Relaxed structures from a DFT study of C on P's site at the In core of the 30° Shockley partial in InP (F-43m)

They can include metastable forms and reference structures, such as a clean host or a free molecule. Learned potentials proposed many of the starting structures, and made any amorphous part.

The defect in the dipole's cell (CIn288P287, charge -1), relaxed in r2SCAN:
576
Lattice="22.3452 -20.4671 0.9988 21.172 20.4671 -0.9253 0 0 16.707" pbc="T T T"
P 13.017 9.792 -0.407
In 27.531 7.218 -0.256
P 27.497 9.774 -0.257
In 15.461 10.611 -0.276
In 29.89 10.64 -0.341
P 17.95 6.445 -0.229
P 25.126 6.384 -0.196
In 20.309 7.562 -0.196
C 20.286 9.781 -0.204
In 22.381 10.519 -0.201
P 22.666 13.11 -0.16
P 15.482 13.182 -0.248
In 17.92 14.025 -0.169
In 25.058 13.991 -0.196
In 25.211 3.835 -0.136
P 17.97 16.59 -0.074
P 25.118 16.561 -0.112
In 20.39 17.461 -0.053
In 22.935 0.432 0.023
In 15.867 0.467 0.033
P 13.53 -0.469 0.139
In 27.997 -2.976 0.234
In 13.55 -3.026 0.293
P 30.533 -7.227 0.391
P 32.979 -3.741 0.369
In 11.17 -6.568 0.485
In 32.957 -6.323 0.484
P 11.229 -4.051 0.495
P 8.732 -7.284 0.621
In 6.331 -3.023 0.741
In 35.423 -2.931 0.85
P 6.393 -0.453 0.875
In 4.062 0.466 0.997
P 42.966 -0.444 1.103
In 40.57 0.417 1.17
P 4.41 3.003 1.247
P 35.622 -0.397 1.281
In 6.862 3.834 1.306
P 6.925 6.392 1.422
In 35.926 3.883 1.519
P 9.978 -0.638 1.633
P 35.968 6.436 1.559
In 9.365 7.209 1.617
In 19.236 10.521 1.61
P 11.898 2.925 1.717
P 33.52 3.126 1.689
In 31.138 7.286 1.702
P 31.121 9.833 1.73
In 11.811 10.672 1.664
In 14.31 3.836 1.841
P 14.252 6.389 1.762
P 28.755 6.388 1.825
In 16.68 7.247 1.831
P 16.729 9.797 1.797
P 23.838 9.789 1.832
In 26.249 10.618 1.818
In 28.821 3.828 1.888
In 21.583 3.882 1.949
P 21.491 6.432 1.851
In 23.908 7.241 1.896
P 19.111 13.113 1.895
P 26.292 13.176 1.874
In 21.494 14.028 1.916
P 31.263 -0.454 1.978
P 19.184 2.99 1.95
P 26.422 2.974 1.955
P 21.567 16.592 2.03
In 23.974 17.458 1.999
P 24.171 -0.434 2.108
In 12.246 0.415 2.142
In 19.348 0.444 2.131
In 26.573 0.422 2.07
P 16.948 -0.419 2.182
P 19.531 -17.487 2.3
In 21.937 -16.623 2.252
P 22.007 -14.063 2.337
In 24.422 -13.21 2.342
In 21.995 -6.389 2.339
P 21.927 -3.834 2.262
In 17.102 -2.972 2.298
In 24.34 -2.984 2.27
In 33.51 0.659 2.333
In 17.198 -13.194 2.399
P 24.447 -10.65 2.372
P 17.2 -10.639 2.427
In 19.608 -9.793 2.376
In 26.869 -9.805 2.417
P 19.583 -7.236 2.358
P 26.857 -7.245 2.385
In 14.748 -6.402 2.448
P 14.708 -3.844 2.408
P 29.233 -3.837 2.356
In 31.656 -2.951 2.394
In 29.282 -6.394 2.46
In 9.958 -3.105 2.477
P 31.736 -10.682 2.562
In 12.366 -9.821 2.567
P 12.354 -7.27 2.61
P 34.17 -7.218 2.599
In 7.517 -6.443 2.716
In 36.613 -6.407 2.82
P 7.556 -3.889 2.777
In 7.825 0.427 2.803
P 36.663 -3.845 2.92
In 39.114 -3.02 3.02
P 2.978 -0.445 3.103
P 39.374 -0.467 3.241
In 0.589 0.43 3.164
In 36.983 0.368 3.351
P 8.138 2.929 3.377
P 37.099 2.955 3.572
In 10.597 3.73 3.744
P 10.591 6.313 3.727
In 34.77 7.266 3.665
In 32.377 3.985 3.806
P 32.34 6.515 3.794
In 13.012 7.22 3.83
P 13.039 9.792 3.763
In 29.899 10.653 3.825
P 17.895 6.386 3.941
In 27.543 7.24 3.913
P 20.271 9.791 3.899
P 27.494 9.796 3.9
In 15.487 10.63 3.868
P 15.468 13.194 3.922
P 15.529 2.975 3.969
P 22.801 2.993 4.047
P 30.032 2.968 3.963
In 17.957 3.835 4.023
In 25.208 3.831 4.034
P 25.142 6.384 3.973
In 20.324 7.242 3.969
In 22.687 10.612 3.959
P 22.707 13.182 4.004
In 17.909 13.996 3.976
In 25.109 14.041 3.976
In 30.121 0.389 4.106
P 17.954 16.568 4.106
P 25.19 16.608 4.061
In 20.366 17.453 4.124
P 20.579 -0.43 4.205
P 27.729 -0.45 4.196
In 15.662 0.433 4.234
In 22.969 0.441 4.182
P 23.133 -17.477 4.338
In 25.553 -16.613 4.343
In 20.719 -2.981 4.345
In 18.318 -16.632 4.397
P 25.631 -14.055 4.435
In 20.796 -13.21 4.43
P 23.208 -7.241 4.436
In 18.376 -6.391 4.449
P 18.317 -3.837 4.379
P 25.562 -3.842 4.378
In 27.984 -2.991 4.419
P 13.222 -0.434 4.368
P 18.389 -14.067 4.474
In 28.056 -13.207 4.501
P 20.812 -10.649 4.463
P 28.096 -10.644 4.518
In 15.997 -9.8 4.527
In 23.228 -9.799 4.457
P 15.973 -7.247 4.519
In 25.628 -6.398 4.462
P 32.993 -3.73 4.543
In 13.473 -2.985 4.475
P 13.597 -10.656 4.622
In 30.528 -9.795 4.63
P 30.537 -7.221 4.568
In 11.106 -6.363 4.671
In 32.962 -6.314 4.658
P 11.056 -3.769 4.688
P 8.725 -7.259 4.795
In 6.43 -3.003 4.907
In 35.463 -2.975 5.02
P 6.742 -0.442 4.999
In 4.295 0.424 5.137
In 33.595 0.652 5.132
P 42.885 -0.45 5.293
In 40.496 0.422 5.373
P 4.448 2.981 5.413
P 35.841 -0.474 5.485
In 6.887 3.818 5.462
P 6.938 6.382 5.584
In 35.952 3.891 5.678
P 35.976 6.442 5.742
In 9.372 7.21 5.785
In 11.82 10.673 5.831
P 11.842 2.888 5.926
P 33.564 3.104 5.863
P 14.235 6.363 5.944
In 31.132 7.297 5.9
P 31.113 9.841 5.907
In 14.277 3.801 6.031
In 28.808 3.834 6.028
P 28.749 6.394 5.997
In 16.669 7.218 6.018
P 16.659 9.778 5.992
In 19.088 10.615 6.015
In 26.298 10.616 6.012
P 19.189 2.98 6.125
P 26.411 2.973 6.128
In 21.601 3.832 6.14
P 21.521 6.383 6.075
In 23.933 7.223 6.065
P 23.893 9.778 6.056
P 19.1 13.176 6.087
P 26.293 13.173 6.057
In 21.513 14.033 6.098
P 31.469 -0.382 6.181
P 21.576 16.596 6.193
In 23.983 17.472 6.157
P 16.967 -0.434 6.28
P 24.141 -0.436 6.296
In 19.362 0.433 6.267
In 26.534 0.42 6.27
In 21.923 -16.618 6.431
P 21.923 -3.835 6.448
In 24.335 -2.986 6.45
P 19.514 -17.484 6.477
P 22.001 -14.058 6.514
In 24.416 -13.199 6.52
P 24.449 -10.64 6.549
P 19.58 -7.236 6.543
In 21.992 -6.39 6.521
P 14.707 -3.857 6.534
P 29.26 -3.813 6.53
In 17.099 -2.985 6.454
In 17.205 -13.191 6.576
P 17.2 -10.636 6.613
In 19.609 -9.792 6.557
In 26.874 -9.794 6.598
P 26.868 -7.233 6.563
In 14.753 -6.412 6.605
In 29.295 -6.376 6.637
In 31.686 -2.907 6.57
In 12.102 0.404 6.563
P 31.745 -10.683 6.733
In 12.362 -9.828 6.701
P 12.355 -7.278 6.698
P 34.171 -7.219 6.775
In 7.519 -6.455 6.906
In 9.924 -3.105 6.918
In 36.611 -6.411 7.012
P 7.526 -3.906 6.999
P 36.653 -3.851 7.126
In 39.098 -3.014 7.201
P 3.009 -0.43 7.191
In 7.682 0.448 7.233
In 0.611 0.431 7.279
P 39.316 -0.456 7.461
In 36.926 0.443 7.605
P 8.093 2.968 7.58
P 9.932 -0.63 7.744
P 37.101 3.002 7.762
In 34.756 7.279 7.841
In 10.564 3.748 7.942
P 10.581 6.326 7.907
P 13.019 9.792 7.948
In 32.361 3.903 7.954
P 32.347 6.459 7.961
In 13.007 7.22 8.011
In 29.898 10.639 8.013
P 15.556 2.979 8.142
P 29.994 3.003 8.129
P 17.896 6.392 8.126
In 27.543 7.219 8.098
P 20.274 9.789 8.148
P 27.505 9.776 8.097
In 15.454 10.626 8.08
P 15.474 13.188 8.106
In 30.175 0.455 8.211
P 22.806 2.973 8.245
In 17.972 3.843 8.197
In 25.213 3.822 8.218
P 25.138 6.375 8.158
In 20.316 7.236 8.161
In 22.69 10.623 8.151
P 22.696 13.182 8.192
In 17.903 14.027 8.183
In 25.1 14.029 8.157
P 25.129 16.588 8.241
P 27.78 -0.432 8.343
P 17.971 16.588 8.278
In 20.393 17.459 8.299
P 20.532 -0.429 8.393
In 15.859 0.447 8.387
In 22.937 0.422 8.377
P 23.14 -17.477 8.503
In 25.562 -16.615 8.5
In 20.7 -2.979 8.523
P 13.522 -0.479 8.493
In 18.331 -16.623 8.584
P 25.635 -14.057 8.6
In 20.799 -13.206 8.611
P 20.818 -10.646 8.641
In 23.232 -9.796 8.636
P 23.215 -7.238 8.612
In 18.36 -6.388 8.628
In 25.634 -6.388 8.638
P 18.292 -3.832 8.559
P 25.573 -3.831 8.553
In 13.546 -3.034 8.647
In 27.996 -2.976 8.588
P 18.393 -14.061 8.654
In 28.065 -13.219 8.668
P 28.102 -10.653 8.691
In 15.977 -9.796 8.705
P 15.952 -7.238 8.7
P 30.536 -7.227 8.745
P 32.981 -3.743 8.723
P 13.565 -10.63 8.8
In 30.534 -9.801 8.804
In 11.171 -6.571 8.839
In 32.961 -6.324 8.838
P 11.226 -4.054 8.849
P 8.733 -7.284 8.975
In 6.344 -3.008 9.094
In 35.427 -2.935 9.204
P 6.396 -0.442 9.229
In 4.061 0.467 9.35
P 42.967 -0.446 9.456
In 40.57 0.412 9.524
P 35.623 -0.4 9.635
P 4.41 3.004 9.601
In 6.862 3.835 9.661
P 6.926 6.393 9.775
In 35.927 3.881 9.872
P 35.967 6.434 9.912
P 9.978 -0.639 9.987
P 33.52 3.125 10.042
In 9.367 7.21 9.972
In 11.819 10.671 10.027
P 11.895 2.925 10.072
P 14.25 6.387 10.118
In 31.139 7.287 10.058
P 31.117 9.834 10.091
In 14.307 3.832 10.199
In 28.82 3.829 10.243
P 28.755 6.389 10.184
In 16.681 7.23 10.214
In 23.931 7.226 10.248
P 16.665 9.786 10.185
P 23.894 9.781 10.24
In 26.3 10.622 10.197
P 26.3 13.181 10.232
P 31.264 -0.454 10.331
P 19.182 2.981 10.309
P 26.421 2.973 10.313
In 21.595 3.833 10.326
P 21.519 6.384 10.26
In 19.091 10.621 10.277
P 19.097 13.182 10.281
In 21.51 14.033 10.299
In 26.571 0.42 10.425
P 21.568 16.596 10.386
In 23.976 17.463 10.357
P 16.945 -0.425 10.538
P 24.168 -0.43 10.469
In 12.246 0.414 10.496
In 19.345 0.435 10.487
In 21.936 -16.624 10.605
P 21.926 -3.833 10.617
In 24.339 -2.982 10.626
P 19.53 -17.491 10.653
P 22.007 -14.063 10.69
In 24.422 -13.211 10.695
P 24.448 -10.65 10.725
In 19.607 -9.793 10.73
P 19.582 -7.236 10.712
P 26.858 -7.244 10.738
In 21.994 -6.388 10.693
P 29.233 -3.837 10.709
In 17.1 -2.977 10.653
In 31.656 -2.952 10.747
In 33.511 0.657 10.685
In 17.198 -13.195 10.752
P 17.198 -10.639 10.78
In 26.871 -9.804 10.769
In 14.748 -6.405 10.802
In 29.283 -6.394 10.813
P 14.707 -3.847 10.763
In 9.96 -3.106 10.832
P 31.743 -10.682 10.918
In 12.363 -9.822 10.923
P 12.352 -7.271 10.965
P 34.173 -7.22 10.956
In 7.525 -6.44 11.073
P 7.558 -3.887 11.131
In 36.614 -6.409 11.189
In 7.827 0.43 11.159
P 36.666 -3.848 11.277
In 39.118 -3.031 11.383
P 2.977 -0.441 11.457
In 0.587 0.43 11.518
P 39.376 -0.475 11.596
In 36.986 0.364 11.705
P 8.139 2.931 11.732
P 37.1 2.952 11.925
In 34.77 7.266 12.019
In 10.598 3.73 12.101
P 10.591 6.314 12.082
P 32.341 6.514 12.149
P 13.039 9.792 12.136
In 32.377 3.985 12.159
In 13.012 7.22 12.191
In 29.901 10.654 12.193
P 15.529 2.975 12.324
P 30.032 2.968 12.317
P 17.894 6.386 12.315
P 25.143 6.385 12.337
In 27.544 7.241 12.274
P 27.496 9.797 12.29
In 15.486 10.627 12.294
In 22.688 10.611 12.345
P 15.468 13.192 12.291
In 25.109 14.041 12.336
P 22.801 2.996 12.436
In 17.956 3.835 12.383
In 25.209 3.832 12.394
In 20.323 7.242 12.356
P 20.271 9.792 12.396
P 22.707 13.182 12.378
In 17.908 13.993 12.4
P 25.189 16.608 12.417
In 22.969 0.444 12.549
In 30.121 0.388 12.459
P 17.953 16.566 12.478
In 20.366 17.452 12.486
P 20.579 -0.429 12.562
P 27.729 -0.449 12.551
In 15.661 0.433 12.59
P 23.132 -17.477 12.692
In 18.318 -16.633 12.75
In 25.552 -16.613 12.696
P 18.317 -3.836 12.734
P 25.562 -3.842 12.732
In 20.719 -2.98 12.7
P 13.221 -0.433 12.722
P 18.389 -14.068 12.827
P 25.631 -14.055 12.788
In 20.796 -13.21 12.784
P 20.812 -10.649 12.816
In 23.228 -9.799 12.81
P 23.208 -7.241 12.789
In 18.376 -6.391 12.803
In 25.628 -6.398 12.815
In 13.473 -2.984 12.83
In 27.984 -2.991 12.773
In 28.057 -13.207 12.855
P 28.096 -10.644 12.87
In 15.997 -9.799 12.881
P 15.973 -7.247 12.873
P 30.537 -7.221 12.921
P 32.993 -3.73 12.896
P 13.597 -10.657 12.977
In 30.527 -9.795 12.982
In 11.106 -6.363 13.027
In 32.962 -6.314 13.014
P 11.056 -3.769 13.044
P 8.725 -7.258 13.154
In 6.43 -3.004 13.262
In 35.464 -2.976 13.376
P 6.741 -0.442 13.352
In 4.295 0.424 13.493
In 33.596 0.651 13.484
P 42.885 -0.451 13.647
In 40.496 0.422 13.728
P 35.841 -0.475 13.838
P 4.447 2.981 13.767
In 6.886 3.816 13.818
P 6.936 6.38 13.938
In 35.953 3.89 14.03
P 35.977 6.441 14.094
In 9.37 7.209 14.139
P 33.565 3.103 14.216
In 11.809 10.673 14.193
P 11.847 2.891 14.281
P 14.239 6.367 14.3
In 31.131 7.296 14.256
P 31.119 9.841 14.268
In 14.282 3.806 14.39
In 28.809 3.834 14.383
P 28.75 6.393 14.355
In 16.669 7.237 14.4
In 23.912 7.239 14.417
P 16.732 9.789 14.379
In 26.248 10.612 14.39
P 26.285 13.169 14.416
P 31.47 -0.382 14.534
P 19.191 2.99 14.482
P 26.413 2.975 14.485
In 21.588 3.882 14.518
P 21.494 6.434 14.483
P 23.838 9.787 14.464
P 19.113 13.112 14.474
In 21.498 14.028 14.483
In 23.981 17.468 14.516
P 16.969 -0.428 14.635
In 19.363 0.443 14.623
In 26.535 0.422 14.626
P 21.575 16.593 14.551
P 24.144 -0.437 14.656
In 19.236 10.515 14.683
P 19.514 -17.484 14.83
In 21.923 -16.619 14.784
P 21.924 -3.835 14.802
In 17.101 -2.98 14.809
In 24.336 -2.986 14.805
P 22.001 -14.059 14.867
In 17.206 -13.191 14.929
In 24.415 -13.199 14.873
P 24.448 -10.641 14.901
In 19.61 -9.792 14.911
In 26.872 -9.795 14.95
P 19.58 -7.235 14.896
P 26.867 -7.234 14.915
In 21.993 -6.39 14.874
P 14.709 -3.854 14.889
P 29.26 -3.814 14.883
In 31.685 -2.907 14.923
In 12.104 0.407 14.918
P 17.201 -10.636 14.965
In 14.754 -6.41 14.96
In 29.294 -6.377 14.989
P 31.737 -10.684 15.088
In 12.366 -9.827 15.057
P 12.357 -7.277 15.053
P 34.168 -7.218 15.131
In 7.511 -6.458 15.263
In 9.922 -3.104 15.273
In 36.61 -6.411 15.379
P 7.524 -3.909 15.354
P 36.651 -3.85 15.483
P 3.009 -0.433 15.546
In 39.094 -3.007 15.563
In 0.612 0.43 15.634
In 7.68 0.443 15.588
P 39.314 -0.449 15.816
P 8.092 2.963 15.935
In 36.923 0.447 15.959
P 9.934 -0.629 16.096
P 37.1 3.005 16.115
In 34.758 7.279 16.194
In 10.564 3.748 16.296
In 32.363 3.902 16.307
P 10.578 6.325 16.26
P 32.35 6.457 16.315
In 13.004 7.221 16.364
P 15.579 3.003 16.496
P 29.996 3.002 16.482
In 30.177 0.454 16.564
P 22.805 2.983 16.598
In 17.995 3.897 16.55
P 20.533 -0.426 16.746
P 27.782 -0.433 16.696
P 23.14 -17.478 16.856
In 18.331 -16.622 16.937
In 25.562 -16.616 16.854
P 18.294 -3.829 16.912
P 25.575 -3.834 16.906
In 20.701 -2.976 16.877
P 18.393 -14.06 17.008
P 25.634 -14.057 16.954
In 20.8 -13.206 16.964
In 28.063 -13.22 17.021
P 28.096 -10.654 17.044
P 20.819 -10.646 16.994
In 23.233 -9.796 16.99
P 23.216 -7.238 16.966
In 18.361 -6.386 16.982
In 25.635 -6.39 16.991
In 15.981 -9.795 17.058
P 15.953 -7.237 17.054
P 13.57 -10.63 17.154
In 30.526 -9.8 17.158
